First-principles data

Task: estimate the r2SCAN result for CaLa3GaSi3 (#25).
Answer: average net Bader charge per Ca atom 1.33 e, average net Bader charge per La atom 1.24 e, average net Bader charge per Ga atom -1.17 e and average net Bader charge per Si atom -1.30 e